DFT results

We ran r²SCAN on V_OH defect (one H inside an O vacancy) in a-In-Ga-Zn-O with In:Ga:Zn = 5:1:6 (remark: a learned potential made the glass; not checked against measurements) and found that its standard deviation over sites of the reaction energy per H for filling the vacancy from H2 gas, charge state 0 empty and +1 filled, Fermi level at the CBM is 0.31 eV and its standard deviation over sites of the reaction energy per H for filling the vacancy from H2 gas, charge state +2 empty and +1 filled, Fermi level at the CBM is 0.45 eV.
When V_O(2H) in amorphous InGaZnO4 obtained with a 3 K/ps quench is calculated with r²SCAN (remark: a learned potential made the glass; not checked against measurements), the standard deviation over sites of the reaction energy per H for filling the vacancy from H2 gas, charge state 0 empty and 0 filled, Fermi level at the CBM is 0.22 eV and the standard deviation over sites of the reaction energy per H for filling the vacancy from H2 gas, charge state +2 empty and 0 filled, Fermi level at the CBM is 0.41 eV.